Computed values

We ran r²SCAN on hexagonal K2Ta3Se6 [No. 189] and found that its atomic volume is 24 Å³ per atom.